Crystal	Symmetry	Method	Result
tetragonal Mg-Zr-In compound MgZr9In2	P4/mmm, #123	DFT (r2SCAN)	per-atom electron population of the occupied Zr(4d) states 3.2; zirconium 4d band centre (filled states only, Fermi level at zero) -1.32 eV; per-atom electron population of the occupied In(5s) states 1.1; indium 5s band centre (filled states only, Fermi level at zero) -6.24 eV; per-atom electron population of the occupied In(5p) states 2.5; indium 5p band centre (filled states only, Fermi level at zero) -2.28 eV
monoclinic BaRhP2O8	C2/m, #12	DFT (r2SCAN)	per-atom electron population of the occupied Ba(5p) states 6.0; barium 5p band centre (filled states only, Fermi level at zero) -11.11 eV; per-atom electron population of the occupied Rh(4d) states 7.0; rhodium 4d band centre (filled states only, Fermi level at zero) -3.16 eV; per-atom electron population of the occupied P(3p) states 1.0; phosphorus 3p band centre (filled states only, Fermi level at zero) -5.90 eV
orthorhombic Y2NiAs (yttrium nickel arsenide)	Amm2, #38	DFT (r2SCAN)	per-atom electron population of the occupied Y(4d) states 2.1; yttrium 4d band centre (filled states only, Fermi level at zero) -2.40 eV; per-atom electron population of the occupied Ni(3d) states 8.9; nickel 3d band centre (filled states only, Fermi level at zero) -1.88 eV; per-atom electron population of the occupied As(4s) states 1.5; arsenic 4s band centre (filled states only, Fermi level at zero) -11.62 eV
trigonal BaMnIrO6 (barium manganese iridium oxide)	P312, #149	r2SCAN+U	per-atom electron population of the occupied Ba(5p) states 5.9; mean energy of the filled barium 5p states measured from the valence band edge -11.01 eV; per-atom electron population of the occupied Mn(3d) states 4.8; mean energy of the filled manganese 3d states measured from the valence band edge -4.32 eV; per-atom electron population of the occupied Ir(5d) states 6.1; mean energy of the filled iridium 5d states measured from the valence band edge -5.02 eV
FeAl2	Fd-3m	DFT (r2SCAN)	per-atom electron population of the occupied Fe(3d) states 7.1; iron 3d band centre (filled states only, Fermi level at zero) -2.28 eV; per-atom electron population of the occupied Al(3p) states 2.2; aluminum 3p band centre (filled states only, Fermi level at zero) -4.37 eV
monoclinic Cu-Zn-Al compound Cu2Zn6Al	C2/m, #12	DFT (r2SCAN)	per-atom electron population of the occupied Cu(3d) states 9.8; copper 3d band centre (filled states only, Fermi level at zero) -3.84 eV; per-atom electron population of the occupied Zn(3d) states 10; zinc 3d band centre (filled states only, Fermi level at zero) -7.95 eV; per-atom electron population of the occupied Al(3p) states 2.8; aluminum 3p band centre (filled states only, Fermi level at zero) -4.08 eV
orthorhombic Sr-Mg-Pt-Ga compound SrMgPt2Ga4	Amm2, #38	DFT (r2SCAN)	per-atom electron population of the occupied Pt(5d) states 9.1; platinum 5d band centre (filled states only, Fermi level at zero) -3.75 eV; per-atom electron population of the occupied Ga(4s) states 1.3; gallium 4s band centre (filled states only, Fermi level at zero) -6.42 eV; per-atom electron population of the occupied Ga(4p) states 2.3; gallium 4p band centre (filled states only, Fermi level at zero) -3.26 eV
tetragonal Fe-Rh-Ga compound FeRhGa2	P4/mmm, #123	DFT (r2SCAN)	per-atom electron population of the occupied Ga(4p) states 2.2; gallium 4p band centre (filled states only, Fermi level at zero) -4.50 eV
rhombohedral CuBiP2Se6	R-3, #148	r2SCAN+rVV10	per-atom electron population of the occupied Se(4p) states 4.4; mean energy of the filled selenium 4p states measured from the valence band edge -2.81 eV
La14YIn	P4/mmm	DFT (r2SCAN)	per-atom electron population of the occupied La(5d) states 2.3; lanthanum 5d band centre (filled states only, Fermi level at zero) -0.91 eV; per-atom electron population of the occupied La(4f) states 0.1; lanthanum 4f band centre (filled states only, Fermi level at zero) -0.58 eV; per-atom electron population of the occupied Y(4d) states 1.8; yttrium 4d band centre (filled states only, Fermi level at zero) -0.78 eV
tetragonal Ce2PoO2	I4/mmm, #139	DFT (r2SCAN)	per-atom electron population of the occupied O(2p) states 4.7; mean energy of the filled oxygen 2p states measured from the valence band edge -5.00 eV
tetragonal Ca2NiF6 (calcium nickel fluoride)	P42/mnm, #136	r2SCAN+U	per-atom electron population of the occupied Ni(3d) states 8.1; mean energy of the filled nickel 3d states measured from the valence band edge -1.37 eV; per-atom electron population of the occupied F(2p) states 5.8; mean energy of the filled fluorine 2p states measured from the valence band edge -2.48 eV